Simulation summary

compound; symmetry; functional; longitudinal speed of sound in a polycrystal [km/s]; transverse speed of sound in a polycrystal [km/s]; elastic Debye temperature [K]
Mn2Pt3Au3; Pmmm; DFT-PBEsol; 4.124; 2.006; 269.6